formula  symmetry  case  method  total magnetic moment per atom [μB/atom]
NbFeP (niobium iron phosphide)  F-43m  fixed NbFeAs cell  DD-RSH-CAM  0.00